formula; symmetry; system; method; remark; net magnetic moment [μB per atom]; experimental value
FeNi2; I4/mmm; (100) surface, 6.3 Å film; r2SCAN; -; 1.53; -
O2V; -; slab cut parallel to the (100) plane, thickness ≈ 11 Å, Se substituted for the outermost O; PBEsol; -; 0.34; -
CoAgCu; I4mm; -; PW91; -; 0.54; -
Fe5Ni4Pt; No. 47; (110) surface plane, d_slab = 4.2 Å; r2SCAN; -; 1.86; -
Fe2MnNi3; No. 47; (110) surface plane, d_slab = 6.1 Å; PBEsol; -; 1.81; -
NiIBr; -; sheet; PBE; -; 0.67; -
VSnS4; C2/m; -; r²SCAN+D3(BJ); -; 0.17; -
CoFe2Ni; No. 123; (110) surface plane, d_slab = 8.1 Å; PBE; doubtful: the cells may differ in a second way, such as a distortion that only some of them made, so their differences needn't come from the stated change; 1.98; -
B2O7SrTiY; No. 146; -; revTPSS; -; 0.08; -
Ni; Fm-3m; (111) surface, 4.0 Å film; LDA; doubtful; 0.71; -
MnPSe3; -; isolated sheet; PW91; not the ground state; 0.99; -
D03 Fe3Ni; -; (110) surface plane, d_slab = 7.9 Å; PBE; -; 2.19; -
CaEu; No. 187; (11-20) surface plane, d_slab = 5.8 Å; PBE; -; 3.87; -
Heusler Co2FeSi; -; (110) surface plane, d_slab = 7.8 Å; PBE; -; 1.25; -
YNi5; P6/mmm; -; revPBE; -; 0.23; -
MnSb; -; slab cut parallel to the (11-20) plane, thickness ≈ 8 Å, Ni substituted for the outermost Mn; r2SCAN; -; 0.77; -
Au4Cr; No. 87; -; r2SCAN; -; 0.83; -
NbSi2; -; slab cut parallel to the (0001) plane, thickness ≈ 9 Å, Cr substituted for the outermost Nb; r2SCAN; -; 0.47; -
L12 Fe3Pt; No. 221; (111) surface plane, d_slab = 4.2 Å; WC; -; 2.22; -
Fe3Ni2; No. 69; (010) surface plane, d_slab = 5.7 Å; PBE; -; 1.94; -
Co2EuSi2; No. 139; (101) surface plane, d_slab = 7.3 Å; PBE; -; 1.40; -
tetragonal Fe2B; I4/mcm; -; PBEsol; -; 1.12; saturation moment per atom = 1.27 μB (CuAl2 type)
CoNiPd; No. 156; (11-20) surface plane, d_slab = 6.6 Å; PBE; -; 0.99; -
NbMn; -; (010) film, about 11 Å thick ({110} on the underlying cubic axes); vdW-DF-cx; -; 0.35; -